Simulation summary

| formula | symmetry | system | theory | remark | ⁸⁹Y isotropic hyperfine coupling constant [MHz] | A_dip(⁸⁹Y) (A∥ = A_iso + 2A_dip) [MHz] |
|---|---|---|---|---|---|---|
| cubic Y2O3 | Ia-3 | Hf on Y's site next to a vacancy of O, charge 0, spin 1/2, on the Y site with 6 O at a mean 2.28 Å, about C1 symmetry, nucleus: Y with 5 O at 2.24 to 2.35 Å, with the most spin | r2SCAN on HSE06 geometries | hardly checked against measurements for such a metal; the orbital term is left out, and may be large; the isotropic part lacks core polarization | -27.7 | -4.25 |